Simulation summary

The reaction Ca-O + H2 → Ca-H + H-O of one molecule with one Ca-O bond in non-crystalline CaMgSi2O6 (at one 2.24 Å bond picked for a low transition state, with the attacked Ca bonded to 5 O, and the leaving O to 1 Si, 1 Mg and 1 Ca at angles of 99° and 107° to the bond, in the product) was studied in r2SCAN+rVV10 (remark: a learned potential made the glass; other bonds change too; the attacked bond doesn't fully break), where its net charge on the attacked Ca by Bader partitioning equals 1.58 e, its Bader charge on the leaving O atom equals -1.56 e, its Bader charge of the molecule-derived attacking H equals -0.69 e and its Bader charge q(H) of the transferred atom equals 0.69 e.